Simulation summary

Within harmonic transition-state theory on rev-vdW-DF2, SiH₃SiH₂* dissociation into SiH₃* and SiH₂* on Mo(321) (remark: this method missed its lab check on barriers; an adsorbate has partly split; the barrier may be far too high, as the path may not begin at the reactant's lowest pose) is found to have a log10 of the forward rate coefficient in s⁻¹ at 200 °C of 5.4, a log10 of the forward rate coefficient in s⁻¹ at 300 °C of 6.7 and a log10 of the forward rate coefficient in s⁻¹ at 400 °C of 7.6. Ru–F bond scission in RuF* to give Ru* and F* on N-modified Ru(0001) (5.9 N adatoms per nm²) (cell cross-section 1.02 nm^2) was studied in harmonic transition-state theory on r2SCAN+rVV10//rev-vdW-DF2 (remark: the same calculation in rev-vdW-DF2 missed its lab check on clean surfaces' barriers; the layer rearranges into a higher form than its reference, and a lower one may exist), where its log10 of the forward rate coefficient in s⁻¹ at 200 °C equals 1.3, its log10 of the forward rate coefficient in s⁻¹ at 300 °C equals 3.2, its log10 of the forward rate coefficient in s⁻¹ at 400 °C equals 4.5 and its log10 of the reverse rate constant in s⁻¹ at 300 °C, per site at unit coverages equals 10.1. Within harmonic transition-state theory on r2SCAN+rVV10//rev-vdW-DF2, the dissociation of adsorbed CH₂CH₂CH₂C into adsorbed CHCH₂CH₂C and H on Ir(211) (remark: the same calculation in rev-vdW-DF2 missed its lab check on barriers) is found to have a log10 of the forward rate coefficient in s⁻¹ at 200 °C of 11.4, a log10 of the forward rate coefficient in s⁻¹ at 300 °C of 11.7, a log10 of the forward rate coefficient in s⁻¹ at 400 °C of 11.9 and a log10 of the reverse rate constant in s⁻¹ at 300 °C, per site at unit coverages of 6.8. Within harmonic transition-state theory on rev-vdW-DF2, the reaction Rh(acac)(cod)* + O* → Rh(CH3C(O)CHC(CH2)O)(cod)* + OH* on Rh(211) (acac: acetylacetonate, cod: 1,5-cyclooctadiene) (remark: this method missed its lab check on barriers) is found to have a common logarithm of the rate constant of the forward reaction in s⁻¹ per site, at 200 °C and unit coverages of 3.6, a common logarithm of the rate constant of the forward reaction in s⁻¹ per site, at 300 °C and unit coverages of 5.2, a common logarithm of the rate constant of the forward reaction in s⁻¹ per site, at 400 °C and unit coverages of 6.3 and a log10 of the reverse rate constant in s⁻¹ at 300 °C, per site at unit coverages of -5.7.